Calculations on a Ga atom (neighbours O at 1.81, 1.82, 1.87 and 1.93 Å; nearest metal Ga at 2.91 Å; 3.95 Å from the defect) at an O vacancy (charge +2; the missing O was bonded to 4 In; nearest metals In at 2.1 Å, In at 2.2 Å, In at 2.5 Å, In at 2.7 Å and Ga at 3.7 Å) in a-InGaO (In:Ga = 1:1) with HSE06 on r2SCAN geometries (remark: such values missed their lab check; a learned potential made the glass; the sign means little, as η is near 1) yield a nuclear quadrupole coupling constant C_Q of ⁷¹Ga of 15.1 MHz and an asymmetry parameter of the nuclear quadrupole interaction of 0.88.

With r2SCAN+rVV10, we obtain for a Si atom (bonded to 3 H and N, and to 2 Cu of the surface) of intact adsorbed SiH3(NiPr2) on pristine copper (111) substrate (coverage 1.14 per nm²) (remark: at best metastable, as a reacted form is lower) a smallest bonded Si–H distance of 1.49 Å, a max. Si-H bond distance of 1.68 Å, a bond length d(Si-N) of 1.74 Å, a minimum adsorbate–substrate bond length d(Si–Cu) of 2.34 Å, a length of the longest bond from silicon to surface copper of 2.37 Å and a Δz above the uppermost heavy atom of the adsorbate-free surface of 2.0 Å.

With LAK, we obtain for the N_O substitution in the Mo(110)/amorphous SiO2/Mo(110) sandwich containing 1.8 extra O per nm² (4.7 Å from the electrode's outer plane at interface 1, in the amorphous SiO2, at a site bonded to 2 Si, 8.9×10¹³ per cm²) (remark: one site in one model; includes a wider rearrangement of the stack; not checked against measurements) a formation energy with the electron reservoir at the electrode Fermi level and N2 and O2 molecules as the atomic reservoirs of 3.83 eV.

Calculations on AlBrCl2* → AlCl2* + Br* on Al/Sc-terminated Al3Sc(111) with harmonic transition-state theory on RPBE//rev-vdW-DF2 yield a log10 k_fwd (s⁻¹) at 200 °C of 11.3, a log10 k_fwd (s⁻¹) at 300 °C of 11.6, a log10 k_fwd (s⁻¹) at 400 °C of 11.7, a log10 of the site-normalized backward rate constant in s⁻¹ at unit coverages, 300 °C of 9.5 and a log10 of the fraction of gas-phase collisions with the surface that lead to reaction at 300 °C of 0.0.